The (001) face of CdGa<sub>6</sub>As<sub>4</sub>Se<sub>4</sub> [P-42m, no. 111] was studied in r2SCAN+rVV10, where its surface energy equals 0.6 J/m2.
The (021) surface of MnAg3 [Cmmm] was studied in r2SCAN meta-GGA, where its surface energy equals 1.1 J/m2.